When (cyclopentadienyl)tris(dimethylamido)hafnium adsorbed on a full inhibitor layer of HCOOH (bound by HCOOH → CHO2* + ½ H2; 7.4 per nm²), less one molecule per cell, on bare (110) face of tungsten (A = 1.48 nm², P = 10 Pa) is calculated with transition-state theory on optB88-vdW//r2SCAN+rVV10 (remark: not checked against measurements; with estimated vibrations), the log10 of the equilibrium fractional coverage of the molecular (non-dissociated) precursor state at 250 °C, ignoring its reactions is -4.8.

We ran r²SCAN on V_O in amorphous In-Ga-Zn-O (In:Ga:Zn = 2:1:3 at. ratio) (sample #2 (162 atoms), Fermi level at the CBM, relative to ½O<sub>2</sub>) (remark: a learned potential made the glass; not checked against measurements) and found that its site-minimum formation energy, charge +2 is 1.60 eV and its site-minimum formation energy, charge 0 is 2.82 eV.

We ran LAK on r2SCAN geometries on a Zn atom (bonded to 3 O and 1 H; to 4 O without the defect; 1.82 Å from the defect) at an O vacancy holding one H (charge -1; as H on metal; the missing O was bonded to 1 In, 1 Ga and 2 Zn; nearest metals Zn at 2.0 Å, Ga at 2.0 Å, In at 2.1 Å, Zn at 2.3 Å and Zn at 3.4 Å) in amorphous multicomponent oxide with In, Ga and Zn cations in a mole ratio of 1:1:2 (remark: such values missed their lab check; a learned potential made the glass; it may ionize in a larger cell; metals trap two of the electrons, and in HSE06 such forms are almost never as stable as charge +1) and found that its QCC C_Q for Zn-67 is 26.1 MHz.

When the reaction POF3* → PF3* + O* on Ir(111) precovered with 2.9 PF3 per nm² (1.03 nm² cell) is calculated with harmonic transition-state theory on rev-vdW-DF2 (remark: this method missed its lab check on clean surfaces' barriers), the log10 k<sub>f</sub>(200 °C) in s⁻¹ is 12.4, the log10 k<sub>f</sub>(300 °C) in s⁻¹ is 12.5, the log10 k<sub>f</sub>(400 °C) in s⁻¹ is 12.6 and the log₁₀(k_−1/s⁻¹), reverse step, per site with θ = 1 for each reacting adsorbate, T = 300 °C is 6.0.

When the etch step CH2F2(g) → CH2F (on 1 O and 1 Zn) + F (on 1 Zn) (CH2F2 breaking its C-F bond) on bare wurtzite ZnO(10-10) (1.34 nm² cell) is calculated with r2SCAN+rVV10, the fluorine–carbon separation in the transition state for the bond that breaks is 1.93 Å and the lower bound for the imaginary wavenumber at the transition state is 412 cm^-1.

When CCHCCH<sub>2</sub>O* → CCHCCHO* + H* on Ru(10-11) is calculated with RPBE//rev-vdW-DF2, the forward barrier E<sub>a</sub>,fwd, referenced to the adsorbed reactant is 0.38 eV.

When the gas-phase reaction CoCp2 + Si(OH)4 → Co(OSi(OH)3)Cp + CpH (second reactant: a molecular model of a silanol, in a model with no Si-H; surface modeled: silica) is calculated with PBE0-D3(BJ)//ωB97X-D3(BJ) (remark: not checked against measurements), the ΔH<sub>r</sub>(T = 298 K) is 63.4 kJ mol⁻¹.

When single-layer SnS<sub>2</sub> stacked on single-layer GaSe in the parallel AbbA BcA arrangement (site order bottom to top, uppercase = anion, coherently strained layers) is calculated with optB86b-vdW (remark: not checked against measurements; sensitive to the choice of valence shells), the interlayer spacing d (between the facing atomic planes) is 3.064 Å.

We ran r2SCAN+rVV10 on the reaction Pd(CO)2* + 2 Cl* → Pd vacancy + PdCl2(CO)2(g) at a top Pd atom (originally bonded to 4 Cl) on α-PdCl2(110) (1.55 nm² cell) (remark: not checked against measurements; a state may be metastable) and found that its desorption energy of the etching product is 2.83 eV.

We ran r²SCAN on an O atom (neighbours Zn at 1.93 Å (which has 4 O), Zn at 1.99 Å (4 O), Zn at 2.06 Å (4 O), In at 2.15 Å (6 O); 2.69 Å from the defect) at interstitial H (charge -1; as H on metal; nearest metals Zn at 1.7 Å, Zn at 1.8 Å, In at 2.8 Å, Zn at 2.9 Å and Zn at 3.1 Å) in a-InZnO (In:Zn = 1:1) (remark: such values missed their lab check; a learned potential made the glass; usually not the lowest form at this charge) and found that its ¹⁷O quadrupole coupling constant (C_Q) is -2.78 MHz and its EFG tensor asymmetry is 0.49.

As measured, CoO (rock salt, Fm-3m) has an ordered moment of 3.8 μB (for Co). We ran rev-vdW-DF2 on CoO (R3m) (remark: has imaginary modes; open d shells are described poorly without a U; only collinear orders in a small cell were searched) and found that its net magnetic moment per f.u. is 0.00 μB and its site magnetic moment (max.) is 2.15 μB.

We ran r2SCAN+rVV10 on a free-standing (110) film of 6 cation layers cut from polar orthorhombic (Pca21) HfO2 (polar axis c, bare) (remark: not checked against measurements) and found that its surface stress f<sub>xx</sub> (x along the 5.04 Å cell edge, tensile > 0) is -2.81 N/m, its τ<sub>⊥</sub> (surface stress normal to the 5.04 Å cell edge, tension positive) is 0.74 N/m and its absolute in-plane shear surface stress parallel to the 5.04 Å cell edge is 0.01 N/m.

We ran r2SCAN+rVV10 on a slab model of the orthorhombic Pca21 Hf<sub>0.5</sub>Zr<sub>0.5</sub>O<sub>2</sub> (111) surface (free-standing, 8 cation layers) (polar axis along c, alternating Hf and Zr planes, 4 H<sub>2</sub>O adsorbed on each surface and 1 H⁺ transferred from the positive to the negative surface per 45 Å² cell) (remark: not checked against measurements; some molecules are loosely bound and turn easily; sensitive to the arrangement of H; the k-mesh can miss a band edge) and found that its electron affinity χ of the positively poled surface, referenced to the bulk conduction band minimum is 1.82 eV and its electron affinity of the P− face measured from the bulk E<sub>C</sub> is 0.56 eV.

When aqueous [Ti(C3H6NO2)(OH)3(H2O)] (distorted octahedral, singlet, ligand bound by 1 amine N and 1 carboxyl O; ligand, in any protonation state: L-alaninate) is calculated with ωB97M-V/SMD//B3LYP-D4 with no outer waters, the ε<sub>HOMO</sub> is -10.221 eV, the lowest virtual orbital energy ε<sub>L</sub> (possibly a diffuse state) is 0.598 eV, the implicit-solvent free energy of solvation is -162.9 kJ mol⁻¹ and the electric dipole moment (μ) is 12.58 D.

When interstitial H in amorphous In-Ga-O with an In/Ga atomic ratio of 1/5 (model 7 (180 atoms/cell)) is calculated with r²SCAN (remark: a learned potential made the glass; the activation energy is too high, to judge by measurements), the percolation barrier for migration, referenced to the deepest site, charge +1 is 1.29 eV.

When an O atom (bonded to 3 In and 1 Ga; 3.61 Å from the defect) at an O vacancy holding one H (charge -1; as H on metal; the missing O was bonded to 4 In; nearest metals In at 1.9 Å, In at 2.0 Å, In at 2.5 Å, In at 2.7 Å and Ga at 3.6 Å) in amorphous InGaZnO<sub>4</sub> with a low mass density of 5.53 g cm⁻³ is calculated with r²SCAN (remark: not checked against measurements; a learned potential made the glass; metals trap two of the electrons, and in HSE06 such forms are almost never as stable as charge +1; includes a lasting rearrangement of the glass; without the cell's charged background, about 0.2 eV higher per unit of positive charge; with the core hole its sign may differ), the initial-state O 1s core-level shift (CLS) from the mean O binding energy in the defect-free film is 0.06 eV and the O 1s binding energy shift in the initial-state approximation, relative to the same atom without the defect is -0.57 eV.